A Zn atom (bonded to 4 O; 3.37 Å from the defect) at an O vacancy (charge 0; the missing O was bonded to 1 In and 2 Ga; nearest metals Ga at 1.6 Å, Ga at 1.8 Å, In at 2.3 Å, Zn at 2.9 Å and Zn at 3.0 Å) in amorphous InGaZnO4 (a-InGaZnO4) was studied in HSE06 on r2SCAN geometries (remark: such values missed their lab check; a learned potential made the glass; the sign means little, as η is near 1), where its ⁶⁷Zn quadrupolar coupling constant C_Q equals -31.1 MHz.

SiCl3CH3 on Si-terminated tetragonal MoSi2(112) was studied in rev-vdW-DF2 (remark: this method missed its lab check), where its binding energy to the surface (negative if bound) equals -0.44 eV and its formation energy relative to CH4(g), SiH4(g), HCl(g) and H2(g) equals -2.82 eV.

The S_Si-v_Si associate in diamond cubic Si [Fd-3m] (charge +1, spin 1/2, about Cs symmetry, nucleus: Si with 4 Si at 2.34 to 2.38 Å, 5.91 Å from the atom with the most spin, mean of 2 alike) was studied in PBEsol on HSE06 geometries, where its net spin within the atom's Voronoi cell equals 0.025 electrons.

Within transition-state theory on rev-vdW-DF2//r2SCAN+rVV10, the reaction HfCp(NMe2)3 → C11H22HfN3* + H* (by C-H scission; HfCp(NMe2)3 = (cyclopentadienyl)tris(dimethylamido)hafnium) at a full inhibitor layer of methanesulfonic acid (bound by MeSO3H → CH3SO3* + ½ H2; 5.7 per nm²) on pristine Ru(0001) (in-plane cell area 1.57 nm², pressure of the gas 10 Pa) (remark: not checked against measurements; a higher saddle may lie on the way; a product has no bond to the surface, and might desorb; an inhibitor lifts off the surface, over an unknown barrier; includes a rearrangement of the surface; the inhibitors move aside, over an unknown barrier; with estimated vibrations) is found to have a log10 of the rate constant of the reverse reaction in s⁻¹ at 250 °C of 0.7.